Simulation summary

SnBrI3 (#4), at p = 3 GPa; r²SCAN+D3(BJ) (remark: doubtful); lowest optical phonon at the zone centre (negative if imaginary): 17.74 cm⁻¹
Pt3RhCu2Al6 (#107); PET-OMat-S (machine-learned potential); lowest optical phonon at the zone centre (negative if imaginary): 39.73 cm⁻¹